[PBEsol on r2SCAN geometries] RuTi [Pm-3m, cubic], Hf solute, chemical potentials bounded by the elemental phases or spontaneous vacancy formation, competing compounds not considered (remark: the same calculation in r2SCAN missed its lab check; may not be converged with the cell's size; this route is in doubt): equilibrium activation energy of diffusion by Ru vacancies, from its most stable site (Ru-rich) = 10.32 eV, equilibrium activation energy of diffusion by Ru vacancies, from its most stable site (Ti-rich) = 5.79 eV